First-principles data

The reaction Si-N + HBr → Si-Br + H-N of one molecule with one Si-N bond in Si2N2O with an amorphous structure (at one 1.87 Å bond picked for a low product, with the attacked Si bonded to 1 O and 3 N, and the leaving N to 3 Si at angles of 89° and 153° to the bond, with the molecule beside it, before it reacts) was studied in r2SCAN+rVV10 (remark: a learned potential made the glass), where its Bader charge of the attacked Si equals 3.10 e, its Bader charge of the leaving N equals -2.27 e, its Bader charge of the molecule's Br equals -0.15 e and its Bader charge of the transferred H equals 0.13 e.

Within r2SCAN+rVV10, the reaction Si-H + HBr → Si-Br + H2 of one molecule with one Si-H bond in amorphous SiCN:H dielectric whose H atomic fraction is 39% (represented by Si36N22C28H54) (at one 1.47 Å bond picked as typical, with the attacked Si bonded to 1 H and 3 N, and the leaving H to 1 Si, with the molecule beside it, before it reacts) (remark: the glass is a bond-switching model) is found to have a Bader charge of the attacked Si of 2.98 e, a Bader charge of the leaving H of -0.66 e, a Bader charge of the molecule's Br of -0.26 e and a Bader charge of the transferred H of 0.20 e.

Within r2SCAN+rVV10, the reaction Si-Si + H2 → Si-H + H-Si of one molecule with one Si-Si bond in a-SiC:H (42 at.% H, Si40C44H60) (at one 2.41 Å bond picked as typical, with the attacked Si bonded to 3 C and 1 Si, and the leaving Si to 3 C and 1 Si at angles of 100°, 104° and 118° to the bond, before the molecule comes) (remark: the glass is a bond-switching model) is found to have a Bader charge of the attacked Si of 2.09 e and a Bader charge of the leaving Si of 1.99 e.

The reaction Si-O + H2 → Si-H + H-O of one molecule with one Si-O bond in organosilicate glass (SiCOH) in porous form (methyl:Si = 2:3, cell formula Si27C18O45H54) (one typical site, d(Si–O) = 1.61 Å, ∠Si–O–Si = 143°, attacked Si coordination 4 O, leaving O coordination 2 Si, molecule not yet present) was studied in r2SCAN+rVV10 (remark: the glass is a bond-switching model), where its Bader charge of the attacked Si equals 3.27 e and its Bader charge of the leaving O equals -1.64 e.